Crystal & Space group & Case & Method & Remark & Result \\
\hline
aqueous-phase scission of the silicon–oxygen bond in Si(OH)$_{3}$-OSi(OH)$_{3}$ (a molecular model for SiO$_{2}$) by HF & - & 6 additional explicit water molecules, 1 M etchant, associative mechanism & ωB97M-V/C-PCM//B3LYP-D4 & this method missed its lab check & product-complex free energy at 25 °C, referenced to the free reactants -1.8 kJ mol⁻¹ \\
cubic Ir (iridium) & Fm$\bar{3}$m & cleavage fracture along a (111) sheet of F_i defects, 1 F per 4 primitive in-plane unit cells (planar density 3.91 × 10¹⁴ cm⁻²), electrically neutral cell, fracture plane between layers initially 2.22 Å apart & DFT-r2SCAN & r2SCAN probably overstates the clean faces' magnetism & largest site magnetic moment with the two halves pulled rigidly apart by 2.2 Å 0.57 Bohr magnetons; maximum local magnetic moment at large rigid separation 0.63 Bohr magnetons \\